DFT results

formula, symmetry, system, theory, remark, result
Al2CoRh, Fm-3m, -, SevenNet-l3i5 (machine-learned potential), -, lowest optical phonon at the zone centre (negative if imaginary) 165.1 cm⁻¹
Cu3Pd3Cr, P6_3/m, -, GAM, not the ground state, net magnetic moment 0.57 μB/atom
MnPd9Ga2, P4/mmm, "neutral Mn-on-Pd antisite (site 2 of 4), 48-atom cell, from the pure elements", r2SCAN+rVV10, not the ground state; doubtful: it includes the strain energy of another functional's geometry, formation energy -0.89 eV
Al3GaLa, I4mm, -, hybrid DFT (HSE06), -, calculated band gap 0.00 eV
Al3RhCa2(10-10) surface, P6_3/mmc, 9.6 Å film, PET-OMat-S (machine-learned potential), -, surface energy 0.75 J/m2
WTi2VC4, R3m, "(11-20) surface, 7.5 Å film", hybrid DFT (HSE06), -, calculated band gap 0.00 eV
ordered ScGa2.5Al0.5, Pbam, -, DFT (LDA), -, density of states within about 0.4 eV of the Fermi level 0.378 states/eV per atom
ordered Hf0.5Zr0.5Se1.5Te0.5, P-3m1, -, OFR2, -, density of states within about 0.4 eV of the Fermi level 0.215 states/eV per atom
CoHfSi, Pnma, "W_Hf defect, 25% W", DFT (r2SCAN), -, lattice constant a 6.259 Å; lattice constant b 3.727 Å; lattice constant c 7.031 Å; mean distance from the doped site to its 16 nearest neighbours 2.898 Å; change in volume per atom -3.844 %
Cu2USi2, P4/nmm, "neutral Cu_U defect, 30-atom cell", DFT (PBEsol), -, density of states within about 0.4 eV of the Fermi level 1.186 states/eV per atom; spin polarisation near the Fermi level 65.44 %; net spin moment of the cell 10.17 μB; largest spin moment on one atom 1.813 μB
ordered In0.25Ga0.75P0.5Sb0.5, P-4m2, "B_Ga defect (next to 4 Sb), 1 in 12", DFT (r2SCAN), -, substitution energy 1.50 eV
NbZr4HfN6, P3m1, "C_N defect (site 5 of 6), 1 in 18", r2SCAN+D3(BJ), doubtful, substitution energy 1.06 eV
Nb2Ti2CN3, P4/mmm, -, DFT (PBEsol), -, density of states within about 0.4 eV of the Fermi level 0.428 states/eV per atom
CuEuSb, P6_3/mmc, "neutral Sb_Cu defect, 24-atom cell", DFT (PBEsol), "doubtful: the average over energy may be far from the value at the Fermi level itself, and can even change the other way", density of states within about 0.4 eV of the Fermi level 2.122 states/eV per atom; spin polarisation near the Fermi level 91.13 %
Al9NbTi2, I4/mmm, "neutral Al_Nb defect, 48-atom cell, from the pure elements", hybrid DFT (HSE06), doubtful: it includes the strain energy of another functional's geometry, formation energy 2.66 eV
ordered InP0.2As0.2Sb0.6(010) surface, Imm2, 8.9 Å film, hybrid DFT (HSE06), -, calculated smallest direct gap 1.141 eV